Calculated properties

gaseous GeFI3⁺, doublet, cation of: fluorotriiodogermane by ωB97X-D3(BJ) -> maximum I–Ge–I valence angle 120 deg